Computed values

La1 Mg5 Y2 [I4/mmm, no. 139] was studied in r2SCAN, where its lattice constant a equals 5.335 Å and its lattice constant c equals 15.28 Å.

Iron incorporated on the copper sublattice in chalcopyrite copper aluminum selenide (site fraction 1/8) was studied in r2SCAN, where its lattice constant a equals 5.603 Å, its lattice constant c equals 11.05 Å, its mean distance from the doped site to its 4 nearest neighbours equals 2.443 Å and its change in volume per atom equals 0.435 %.